Q: What does rev-vdW-DF2//r2SCAN+rVV10 give for the etch step (*CH2)SiF3 + HF(g) + H2O(g) → *CH3 + H2O(g) + SiF4(g) (HF breaking the last Si-C back bond, with H2O as the proton's relay) on α-cristobalite SiO2(101) with 4.9 single silanols per nm² (1.63 nm² cell) (remark: r2SCAN+rVV10 missed its lab check on barriers)?
A: The forward barrier from the adsorbed state is 1.79 eV, the transition-state energy relative to the separated reactants is 0.42 eV and the backward activation energy Ea,b (adsorbed products as reference) is 2.01 eV.

Task: estimate the binary-encounter-Bethe (BEB) theory on Hartree-Fock orbitals with an ωB97M-V threshold result for gaseous InMe(OSiH3) (name: methyl(siloxo)indium) (remark: this method missed its lab check).
Answer: peak value of the total electron ionisation cross-section Q_ion 12.4 Å²

Task: estimate the r2SCAN on HSE06 geometries result for the S-Zr pair (SN–ZrAl) in w-AlN (charge 0, spin 1, about C3v symmetry, nucleus: Al with 4 N at 1.89 to 1.92 Å, 4.38 Å from the atom with the most spin).
Answer: quadrupole coupling constant CQ(²⁷Al) 3.28 MHz and local spin population from Voronoi analysis 0.010 electrons

Q: What does r2SCAN-D4/SMD//B3LYP-D4 give for Si-Si bond cleavage in Si(NH2)3-SiH3 by OH⁻ in aqueous solution (Si-rich SiN_x cluster model) (3 further explicit waters, etchant at 1 mol/L, associative path) (remark: this method missed its lab check)?
A: The maximum Gibbs energy rise from the reactants or any minimum to a later transition state at 25 °C is 55.0 kJ/mol and the log10 of the Eyring rate constant per bond (s⁻¹) at 25 °C and 1 M etchant is 3.2.

Task: estimate the HISS result for the Ba-Ta pair (BaHf–TaHf) in monoclinic HfO2 (net spin 1 μB at charge -2 and 2 μB at charge -3) (remark: the spin is unsure; the pair isn't bound at some charges; such values missed their lab check).
Answer: Franck–Condon shift dFC in charge state -2, from the geometry of charge state -3 0.92 eV, S (q = -2, from the q = -3 geometry) 18, ħΩ (charge -2, -2/-3 configuration coordinate) 42 meV, Franck–Condon shift dFC in charge state -3, from the geometry of charge state -2 0.83 eV, S (q = -3, from the q = -2 geometry) 17 and ħΩ (charge -3, -2/-3 configuration coordinate) 40 meV

Q: What does r²SCAN give for Mn replacing Si at the NiSi2(111)/α-quartz SiO2(0001) coincidence interface (Si-terminated NiSi2, O-terminated SiO2) (substituting for Si 2.0 Å from the interface plane, one solute atom per 0.88 nm², matched at 7:4 surface cells, rotated by 19.1°, SiO2 strained by 2.4% and 2.4%) (remark: not checked against measurements; an idealized interface, with no sites tried inside the SiO2; the partner has distorted)?
A: The energy of the segregated solute minus that of the solute on a substitutional site in bulk NiSi2 is 0.87 eV.

Q: What does GGA-PBEsol give for the band of the symmetric C-H stretch of CH2 bonded to two C (one mode per cell) at the reacting site after the step O-H* + Ru(EtCp)2 → O-Ru(EtCp)* + EtCpH on hydroxylated α-Al2O3(0001) surface with 15.3 bridging OH groups per nm² (1.4 nm² cell) (remark: not checked against measurements; the product may have lower forms; rough, from few k-points)?
A: The IIR per cell (in-plane, x + y) is 47 km/mol.

Task: estimate the r2SCAN+rVV10 result for the reaction Si-O + H2 → Si-H + H-O of one molecule with one Si-O bond in Al2SiO5 in the amorphous state (at one 1.62 Å bond picked as typical, with the attacked Si bonded to 5 O, and the leaving O to 1 Si and 2 Al at angles of 93° and 132° to the bond, in the product) (remark: a learned potential made the glass; other bonds change too; the attacked bond doesn't fully break).
Answer: partial charge of the attacked silicon from Bader analysis 3.20 e, net Bader charge on the departing O -1.52 e, Bader charge of the molecule's attacking hydrogen -0.76 e and Bader effective charge of the H atom that undergoes transfer 0.65 e